Simulation summary

Crystal; Space group; System; Functional; Remark; Result
surface-hydroxylated m-HfO2(-111) (2.3 OH_t and 2.3 OH_br per nm²); -; "surface Hf atom (bonded to 6 O, and to O of the adsorbate; 1.8 Å below the adsorbate-free surface's top heavy atom) beside the adsorbed product of the step (O)2Hf(NEtMe)2* + H2O → (O)2Hf(NEtMe)(OH)* + HNEtMe (earlier: Hf(NEtMe)4 binds at O-H and loses NEtMe as HNEtMe, then the grafted group loses NEtMe as HNEtMe to another O-H), coverage 0.76 per nm²"; PBEsol ΔSCF on r²SCAN+rVV10 geometries; "its lab check passed, but had no case like this; its calibration, in a metal, may not carry over; the product may have lower forms; less sure for a transition metal in a compound"; core-level Hf 4f7/2 binding energy (from the vacuum level of the adsorbate-free surface, calibrated to one measured line) 21.04 eV
Si; Fd-3m; Mg substituting for Si at the interstitial-type Frank partial, Burgers vector 1/3⟨111⟩, line along ⟨110⟩, fault plane (111), core structure: 5/7 ring, with every atom fourfold, one defect per 15.4 Å of line; DFT (r2SCAN); -; "distance from Mg to its nearest atom (in the bulk, charge -1) 2.51 Å; Löwdin charge of Mg (in the bulk, charge -1) 1.37 e; Hirshfeld moment of Mg (in the bulk, charge -1) 0.10 μB"
conversion of hexafluoroacetylacetonate and H2O to hexafluoroacetylacetone (enol) and OH on ruthenium (0001) (all species adsorbed); -; Hhfac: hexafluoroacetylacetone (enol), hfac: hexafluoroacetylacetonate; r²SCAN+rVV10//rev-vdW-DF2; not checked against measurements; reaction energy (each species adsorbed separately) -0.07 eV
W(CO)6 on AlN(0001) terminated by a 3:1 mix of NH2 and NH3 on the top Al atoms; -; coverage 1.00 per nm², intact; r²SCAN+rVV10; the slab has an unscreened polarization field; shortest nonbonded distance from adsorbate O to surface H 2.57 Å
OH-terminated amorphous SiO2 (4.1 OH nm⁻²); -; "bis(ethylbenzene)molybdenum adsorbed on a full inhibitor layer of (dimethylamino)trimethylsilane (bound by SiMe3(NMe2) + H* → SiC3H9* + C2H7N; 2.8 per nm²), less one molecule per cell,, 1.45 nm² cell"; transition-state theory on rev-vdW-DF2//r²SCAN+rVV10; "not checked against measurements; one patch of a glass that a learned potential made; the slab has a lower form; with estimated vibrations"; "Arrhenius activation energy of molecular desorption (250 °C) 0.66 eV; log10 of the rate constant of molecular desorption in s⁻¹ (150 °C) 10.5; log10 of the rate constant of molecular desorption in s⁻¹ (250 °C) 12.1; log10 of the rate constant of molecular desorption in s⁻¹ (350 °C) 13.1"
a-Si:H with C_H = 10 at.% (simulation cell: H12Si108); -; one H2O molecule, at one cell's lowest site, centred 2.31 Å from the nearest atom of the undisturbed glass, closest contact H to H 1.94 Å, at rest; r²SCAN+rVV10; "a learned potential made the glass; for the intact gas, which may also react with the glass"; "harmonic wavenumber of the guest with the glass held still (7th highest mode) 170 cm-1; harmonic wavenumber of the guest with the glass held still (8th highest mode) 100 cm-1; harmonic wavenumber of the guest with the glass held still (9th highest mode) 70 cm-1"
the reaction SiCl3CH2CHCH2* → CH2CHCH2* + SiCl3* on Si-terminated MnP-type RhSi(011) (axes b < a < c); -; -; RPBE//rev-vdW-DF2; not checked against measurements; reaction energy (each species adsorbed separately) -0.48 eV
monoclinic β polymorph of Ga2O3 (C2/m) with O-site Br doping (site fraction 2.78%, dopant density 1.6×10²¹/cm³); -; periodic array of neutral dopants, site beside 3 Ga (1 of them tetrahedral), at the undoped r2SCAN lattice, no spin-orbit coupling; TASK on r²SCAN geometries; "not checked against measurements; forms that distort the whole host were lower"; Fermi level above the conduction band edge 1.278 eV
otherwise clean Si(001)-2×1 with one As atom as the first atom's dimer partner; -; reaction H* + H* → H2(g) (recombinative desorption) at neighbouring atoms of two dimers in one row (Si-H and Si-H), 2.36 nm² cell; HSE06-D3(BJ)//r²SCAN+rVV10; "not checked against measurements; a bare dimer is flat rather than buckled in some state"; "reaction energy (to the separated products) 2.10 eV; reaction energy (to the adsorbed products, before desorption) 2.15 eV"
Ge; P63/mmc; (11-20) prismatic stacking fault, with a shift of 1/2[1-101]; LDA on r²SCAN geometries; not checked against measurements; fault energy 477 mJ/m²
an isolated pair of neutral K and Re atoms; -; lowest electronic state found, classical scattering by the repulsive part of the potential, by centre-of-mass energy; scalar-relativistic r²SCAN; not checked against measurements; "momentum-transfer cross section (at 100 eV) 4.24 Å²; momentum-transfer cross section (at 300 eV) 2.64 Å²; momentum-transfer cross section (at 1000 eV) 1.45 Å²; momentum-transfer cross section (at 3000 eV) 0.752 Å²"
the aqueous cleavage of the Si-N bond of SiH3-NHSiH3 (a cluster model of hydrogen-rich nitride or polysilazane) by HF; -; 3 further explicit waters, etchant at 1 mol/L, associative path; DLPNO-CCSD(T)/CBS//B3LYP-D4 plus ωB97M-V/SMD solvation; this method missed its lab check; "Gibbs energy of the reactant complex relative to the separated reactants (25 °C) 32.8 kJ/mol; Gibbs energy of the first transition state relative to the separated reactants (Si-F forms, 25 °C) 64.0 kJ/mol; Gibbs energy of the intermediate relative to the separated reactants (adduct, 25 °C) -15.5 kJ/mol; Gibbs energy of the second transition state relative to the separated reactants (Si-N breaks, 25 °C) -3.2 kJ/mol; Gibbs energy of the product complex relative to the separated reactants (25 °C) -11.2 kJ/mol"
aqueous [Ni(H3SiO4)(OH)(H2O)4]; -; "octahedral, triplet, ligand bound by 1 O, protonated at O ×3; ligand, in any protonation state: silicate"; B3LYP-D4/C-PCM with no outer waters; -; highest harmonic wavenumber 3828 cm-1
splitting of Ti(NH)Cl3* into TiCl3* + NH* on the mixed nitrogen/titanium-terminated TiN(100) surface; -; -; rev-vdW-DF2; this method puts whole depositions too far uphill; reaction energy (each species adsorbed separately) 2.00 eV
a shorted capacitor of polar (Pca21) Hf0.5Zr0.5O2 (001) between Si-ended CoSi2(001) electrodes; -; 10 cation planes thick, ordered alloy, fluorite-type CoSi2 strained to fit the film, abrupt single-domain model, polarization counted from cubic fluorite, planes counted from the interface that the polarization points away from; r²SCAN+rVV10; "not checked against measurements; the electrode is strained by up to 5.1%"; "out-of-plane polar cation-anion offset in cation plane 2 0.29 Å; out-of-plane polar cation-anion offset in cation plane 3 0.29 Å; out-of-plane polar cation-anion offset in cation plane 4 0.29 Å; out-of-plane polar cation-anion offset in cation plane 5 0.29 Å; out-of-plane polar cation-anion offset in cation plane 6 0.29 Å; out-of-plane polar cation-anion offset in cation plane 7 0.29 Å"
cerium-doped ZrO2 in the polar Pca2_1 phase, Ce on 9.38% of cation sites; -; stress-free, one quasi-random Zr29Ce3O64 cell, single domain, axis 1 the long one and 3 along the polarization as counted from fluorite; DFT (r2SCAN); not checked against measurements; "piezoelectric constant d33 -2.4 pm/V; piezoelectric constant d31 -3.6 pm/V; piezoelectric constant d32 -2.7 pm/V; piezoelectric constant d15 -3.3 pm/V; piezoelectric constant d24 9.2 pm/V; piezoelectric constant d33,f of a clamped film (along c) -4.34 pm/V"
low-density amorphous InGaZnO4 (5.24 g/cm³); -; "Zn atom (neighbours O at 1.93, 1.93, 1.95 and 2.17 Å; nearest metal Ga at 2.85 Å; 2.53 Å from the defect) at interstitial H (charge +1; as a hydroxyl; nearest metals Ga at 2.5 Å, Zn at 2.5 Å, Zn at 2.9 Å, In at 3.1 Å and In at 3.4 Å)"; HSE06 ΔSCF on r²SCAN geometries; "not checked against measurements; a learned potential made the glass; without the cell's charged background, about 0.2 eV higher per unit of positive charge"; core-level Zn 2p binding-energy shift (relative to its element's mean in the defect-free film) 0.60 eV
interstitial H in amorphous Ga-Zn oxide (Ga:Zn = 1:2); -; 156-atom sample no. 7; HISS + transition-state theory with r²SCAN prefactors; "a learned potential made the glass; the activation energy is too high, to judge by measurements"; "activation energy of the defect's diffusivity (charge +1, 100 to 400 °C) 1.53 eV; log10 of the diffusivity's Arrhenius prefactor in cm²/s (charge +1, 100 to 400 °C) -1.4"
clean W(110) surface versus an a-HfO2 surface with 6.7 OH groups per nm²; -; "initial uptake of tetrakis(dimethylamido)hafnium after the inhibitor (diethylamino)trimethylsilane (100 Pa; a full layer wherever it stays), precursor at 10 Pa"; transition-state theory on rev-vdW-DF2//r²SCAN+rVV10 (no better than guessing on published processes); "this method missed its lab check on sticking probabilities; first steps on ideal surfaces, not a film's selectivity; one patch of a glass that a learned potential made; this approach missed its lab check on selectivity; uptake on W(110) may be too high"; "log10 of the uptake rate on W(110) over that on HfO2 (150 °C) -19.3; log10 of the uptake rate on W(110) over that on HfO2 (250 °C) -17.7; log10 of the uptake rate on W(110) over that on HfO2 (350 °C) -16.4"
beta-Si3N4 (0001) with 6.0 OH and 6.0 NH groups per nm²; -; "reaction EtOH → OEt* + H* (by O-H scission, opening one of the surface's Si-N bonds; EtOH = ethanol), 1.50 nm² cell"; optB88-vdW//r²SCAN+rVV10; "not checked against measurements; the slab has a lower form"; reaction energy (from the separated reactants to the adsorbed products) 0.34 eV
amorphous C96H54 (a-C:H, [H] = 36 at.%); -; reaction C=C + H2O → C(OH)-CH of one molecule with one C=C bond, lowest found in a search over such bonds; PBE0-D3(BJ) on r²SCAN+rVV10 geometries; "the same calculation in r2SCAN+rVV10 missed its lab check on reaction energies; the glass is a bond-switching model"; reaction energy (from the free gas and the empty glass, negative if favourable) -0.93 eV
Ce-substituted Hf0.5Zr0.5O2 (monoclinic, P21/c) with a Ce cation fraction of 6.25%; -; clamped to the polar phase's (001) plane at +1% biaxial strain, in its own lowest orientation, one quasi-random Hf15Zr15Ce2O64 cell; r²SCAN+rVV10; -; "mean Bader charge of Ce 2.41 e; mean Bader charge of Hf 2.72 e; mean Bader charge of Zr 2.68 e; mean Bader charge of O -1.34 e"
amorphous In-Ga-O with In:Ga = 1:5; -; "O atom (neighbours Ga at 1.81 Å (which has 4 O), Ga at 1.92 Å (3 O), In at 2.12 Å (5 O); 2.17 Å from the defect) at an O vacancy (charge 0; the missing O was bonded to 4 Ga; nearest metals Ga at 1.3 Å, Ga at 1.6 Å, Ga at 2.3 Å, Ga at 2.3 Å and Ga at 3.4 Å)"; LAK on r²SCAN geometries; "such values missed their lab check; a learned potential made the glass"; "quadrupole coupling C_Q of ¹⁷O 5.16 MHz; field-gradient asymmetry η 0.13"
gas-phase dissociation (SiMe2OMe)2O → CH3OSi(CH3)2OSi(CH3)2OCH2 + H; -; parent molecule: 1,3-dimethoxytetramethyldisiloxane; ωB97M-V//ωB97X-D3(BJ); not checked against measurements; bond dissociation energy at 0 K 4.05 eV